DFT results

| Compound | Space group | System | Functional | Remark | me* [m₀] |
|---|---|---|---|---|---|
| ordered Sn0.25Si0.25Ge0.5O2 | No. 12 | C2/m order with 33% unlike pairs | MS2 | - | 0.25 |
| Al5InN6 | No. 157 | - | RPBE | - | 0.28 |
| ordered Sn0.25Ge0.25Si0.5O2 | No. 35 | -1.6% biaxial strain in the (100) plane | DFT-PBEsol | - | 0.33 |
| Sn3Ge3N8 | Pm | -2.25% biaxial strain in the (001) plane | DFT-PBEsol | - | 0.17 |
| ordered SnS0.5Te0.25Se0.25 | No. 6 | -2.4% biaxial strain in the (001) plane | DFT (LDA) | doubtful: the gap is so narrow that the bands may be inverted | 0.30 |
| CaYGaO4 | No. 107 | - | DFT (LDA) | - | 0.62 |
| ScInSiGeO7 | No. 1 | +2.4% biaxial strain in the (001) plane, other dimensions held | DFT-PBEsol | - | 0.42 |
| ordered AlSe0.5S0.5 | No. 160 | - | DFT (LDA) | - | 0.44 |